Computed values

formula, system, functional, remark, result
amorphous indium gallium zinc oxide with an atomic ratio of In:Ga:Zn = 2:2:1, "Ga atom (bonded to 4 O; 3.61 Å from the defect) at interstitial H (charge -1; as H on metal; nearest metals Zn at 1.6 Å, In at 1.9 Å, In at 3.0 Å, Zn at 3.3 Å and Zn at 3.3 Å)", r2SCAN, such values missed their lab check; a learned potential made the glass; usually not the lowest form at this charge; includes a lasting rearrangement of the glass, quadrupole interaction constant C_Q of the ⁷¹Ga nucleus 21.2 MHz; η (EFG) 0.26
amorphous InGaZnO4 of low density (4.75 g/cm³), "Ga atom (bonded to 4 O at 1.83 to 1.88 Å), defect-free, quenched sample 8", LAK on r2SCAN geometries, such values missed their lab check; a learned potential made the glass, quadrupole interaction constant C_Q of the ⁷¹Ga nucleus -11.2 MHz
amorphous indium gallium zinc oxide with an atomic ratio of In:Ga:Zn = 3:1:1, "Ga atom (bonded to 5 O; to 4 O without the defect; 3.87 Å from the defect) at interstitial H (charge -1; as a hydroxyl; nearest metals In at 2.5 Å, In at 2.6 Å, In at 2.7 Å, Zn at 2.8 Å and In at 2.8 Å)", r2SCAN, "such values missed their lab check; a learned potential made the glass; metals trap two of the electrons, and in HSE06 such forms are almost never as stable as charge +1; includes a lasting rearrangement of the glass", quadrupole interaction constant C_Q of the ⁷¹Ga nucleus -14.3 MHz; η (EFG) 0.38
amorphous In-Ga mixed oxide with a molar In-to-Ga ratio of 1:5, "Ga atom (bonded to 4 O at 1.83 to 1.88 Å) (the lower in coupling of 2 such), pristine, quenched model 1", LAK on r2SCAN geometries, "such values missed their lab check; a learned potential made the glass; the sign means little, as η is near 1", quadrupole interaction constant C_Q of the ⁷¹Ga nucleus 6.9 MHz
amorphous In-Ga mixed oxide with a molar In-to-Ga ratio of 3:1, "Ga atom (bonded to 4 O; 3.70 Å from the defect) at interstitial H (charge -1; as a hydroxyl; nearest metals In at 2.6 Å, In at 2.8 Å, In at 2.8 Å, In at 2.9 Å and Ga at 3.0 Å)", r2SCAN, "such values missed their lab check; a learned potential made the glass; the structure isn't a minimum in HSE06; it may ionize in a larger cell; metals trap two of the electrons, and in HSE06 such forms are almost never as stable as charge +1; includes a lasting rearrangement of the glass", quadrupole interaction constant C_Q of the ⁷¹Ga nucleus 13.9 MHz; η (EFG) 0.28
amorphous In-Ga-Zn oxide (In:Ga:Zn = 3:1:2), "Ga atom (bonded to 4 O at 1.83 to 1.89 Å) (the higher in coupling of 2 such), defect-free, quenched sample 5", HSE06 on r2SCAN geometries, such values missed their lab check; a learned potential made the glass, quadrupole interaction constant C_Q of the ⁷¹Ga nucleus 24.6 MHz
amorphous indium gallium zinc oxide with an atomic ratio of In:Ga:Zn = 2:1:2, "Ga atom (neighbours O at 1.89, 1.89 and 1.90 Å; H at 1.57 Å; nearest metal Zn at 2.97 Å; 1.57 Å from the defect) at an O vacancy holding two H (charge +2; as one H on metal and a hydroxyl; the missing O was bonded to 3 In and 1 Ga; nearest metals Ga at 1.8 Å, In at 2.3 Å, In at 2.5 Å, In at 2.5 Å and Ga at 3.6 Å)", r2SCAN, such values missed their lab check; a learned potential made the glass, quadrupole interaction constant C_Q of the ⁷¹Ga nucleus -15.9 MHz; η (EFG) 0.57
amorphous Ga-Zn mixed oxide with a molar Ga-to-Zn ratio of 2:1, "Ga atom (bonded to 5 O; to 4 O without the defect; 2.51 Å from the defect) at interstitial H (charge -1; as a hydroxyl; nearest metals Ga at 2.4 Å, Ga at 2.4 Å, Ga at 2.5 Å, Ga at 2.5 Å and Ga at 2.6 Å)", r2SCAN, "such values missed their lab check; a learned potential made the glass; metals trap two of the electrons, and in HSE06 such forms are almost never as stable as charge +1", quadrupole interaction constant C_Q of the ⁷¹Ga nucleus 27.2 MHz; η (EFG) 0.59